Q: What does PET-OMat-S (machine-learned potential) give for hexagonal TiSiC2 (P63mc)?
A: The volume is 11.9 Å³/atom.

Task: estimate the EAM (force field) result for the (10-10) surface of hcp Al (P63/mmc) (7.4 Å film).
Answer: surface energy 0.91 J/m2
As measured, Al (Fm-3m) has a mean surface energy of 0.98 J/m².